Computed values

compound & symmetry & case & method & remark & result \\
\hline
CuLuTe2 & #166 & - & PET-OMAD-S+D3(BJ) (machine-learned potential) & doubtful: it relaxed to a cell whose proportions differ from the given one's by over 8% & enthalpy of formation -0.55 eV per atom \\
Hf4WC2N3 & #107 & - & DFT-PBEsol & - & enthalpy of formation -1.30 eV per atom \\
Pb3Mg2S5 & #139 & - & DFT-PBEsol & - & lowest optical phonon frequency at Γ (imaginary shown as negative) -101.6 1/cm \\
HfZr2N & #36 & - & DFT (LDA) & - & D(E) averaged from about 0.2 eV below to about 0.2 eV above EF 0.682 states/eV per atom \\
BaCaCdP2 & #36 & - & AM05 & doubtful: it includes the strain energy of another functional's geometry & enthalpy of formation -0.93 eV per atom \\
C6H5AsO3 & #11 & at 1 GPa & vdW-DF3-opt1 & doubtful & orientationally averaged effective hole mass (harmonic average) 2.916 m_e \\
In6Al2O & #225 & - & hybrid DFT (HSE06) & - & D(E) averaged from about 0.2 eV below to about 0.2 eV above EF 0.386 states/eV per atom \\
CoCuAuNi2 & #99 & -0.8% biaxial strain in the (001) plane & DFT (LDA) & - & D(E) averaged from about 0.2 eV below to about 0.2 eV above EF 1.021 states/eV per atom; DOS spin polarization near EF -54.84 %; maximum site-projected spin moment 1.673 μB \\
Hf4MoGa & P4/mcc & - & SevenNet-0 (machine-learned potential) & - & elastic stiffness constant C44 16.55 GPa; Poisson's ratio from the Hill-averaged bulk and shear moduli 0.430; speed of sound (longitudinal, polycrystalline) 3.317 km/s; polycrystalline shear wave velocity 1.163 km/s; elastic Debye temperature θD 143.4 K \\
orthorhombic beryllium silicon nitride & #33 & +1.5% biaxial strain in the (001) plane, other dimensions held & DFT-PBEsol & - & orientationally averaged effective hole mass (harmonic average) 0.728 m_e; energy relative to the unstrained structure 6.695 meV per atom; mean in-plane stress σ∥ (positive = tensile) 8.487 GPa \\
CaAl2Te4 & #97 & +3% biaxial strain in the (110) plane & hybrid DFT (HSE06) & - & conduction-band effective mass 0.30 m_e \\
Ti6Co5Ir & #71 & +1% uniaxial strain along [010] & hybrid DFT (HSE06) & - & total magnetic moment per atom 0.45 μB per atom \\
Zn4AlGaO7 & #194 & +3% biaxial strain in the (0001) plane & DFT-PBEsol & - & conduction-band effective mass 0.20 m_e \\
AgNCO & R3m & - & DFT (r2SCAN) & - & orientationally averaged effective hole mass (harmonic average) 1.255 m_e \\
BaAgBiS3 & #11 & - & MVS & doubtful & orientationally averaged effective hole mass (harmonic average) 1.608 m_e \\
aluminum tetraoxycarbide & #36 & +1% uniaxial strain along [100] & DFT (r2SCAN) & - & median optical excitation energy 9.741 eV; energy relative to the unstrained structure 0.862 meV per atom; tension-positive uniaxial stress 2.307 GPa \\
V7Ru & #139 & - & DFT-PBEsol & - & bulk modulus B0 220 GPa \\
YGeTaO6 & P312 & -2% biaxial strain in the (0001) plane & DFT-PBEsol & - & cell volume per atom 11.9 Å³/atom \\
ScInSeTe2 & #166 & R-3m order with 33% unlike pairs & rev-vdW-DF2 & - & energy relative to the R-3m ordering with 0% unlike pairs 23.18 meV per atom \\
BaSiP2O8 & #12 & -2.4% biaxial strain in the (001) plane, other dimensions held & DFT (r2SCAN) & - & computed electronic band gap 6.34 eV \\
TiNb2 & #63 & +2% biaxial strain in the (100) plane & SevenNet-l3i5 (machine-learned potential) & - & cell volume per atom 18.0 Å³/atom \\
ordered Ta0.25Nb0.75Ni2 & #156 & +1% biaxial strain in the (10-10) plane, other dimensions held & DFT-PBEsol & - & D(E) averaged from about 0.4 eV below to about 0.4 eV above EF 1.338 states/eV per atom; energy relative to the unstrained structure 3.787 meV per atom; mean in-plane stress σ∥ (positive = tensile) 5.095 GPa \\
BaTiAs2O8 & #12 & - & DFT (r2SCAN) & - & enthalpy of formation -2.32 eV per atom \\
SrGeCl6 & Fm-3m & - & rev-vdW-DF2 & - & bulk modulus B0 25 GPa \\